r2SCAN gives Ca3Al2Sn2 (Immm) a formation energy of -0.57 eV per atom. r2SCAN+rVV10 gives BH7LiN (Pnma) a formation energy of -0.39 eV per atom. r2SCAN gives GeO5Pb3 (P21) a formation energy of -1.48 eV per atom. r2SCAN+rVV10 gives Li2AgBiI6 (R3) a formation energy of -0.78 eV per atom.